When Mg2InSbN4 (#31) is calculated with r2SCAN+rVV10, the bulk elastic modulus is 134 GPa. When Mg2Ga2Se4S (P-3m1) is calculated with PBEsol, with HSE06's band energies, the weighted hole mobility μ(m*_DOS/me)^(3/2) is 28 cm2/V·s and the basal-plane hole mobility is 35 cm2/V·s. When ScCrO3 (Pnma) is calculated with r2SCAN+U, with HSE06's ε∞, the max. Gamma-point phonon frequency (incl. LO/TO splitting) is 797 cm⁻¹. We ran AMSET without the carriers' screening of phonons (r2SCAN's bands fitted to HSE06's, with spin-orbit coupling) on Ge2SeS (#11) and found that its hole mobility at 600 K (AMSET) is 15 cm2/V·s, its maximum p-type power factor at 600 K from AMSET is 20.9 μW/(cm K²), its Seebeck coefficient calculated with AMSET at 600 K and a hole concentration of 10¹⁹ cm⁻³ is 455 uV/K, its dimensionless figure of merit at 600 K, optimized over hole concentration, for an assumed phonon thermal conductivity is 0.76, its AMSET-calculated p-type mobility at 600 K along the axis with the second-highest mobility is 14 cm2/V·s and its polar optical phonon scattering rate of holes in the pure crystal at 600 K is 115.1 per ps.